Calculations on ordered NbAs0.75P0.25 (space group C2) with r2SCAN meta-GGA yield a V/N of 17.1 Å³/atom.
Calculations on SnSi2C3 (space group P3m1) with DFT (PBE) yield a V/N of 12.7 Å³/atom.